Simulation summary

crystal & method & remark & ΔE of reaction with adsorbates at infinite separation [eV] \\
\hline
surface reaction CCHCCHCH(C)O_ads → CCHCCCH(C)O_ads + H_ads on single-crystal Ru(10$\bar{1}$5) & rev-vdW-DF2 & not checked against measurements & 0.09 \\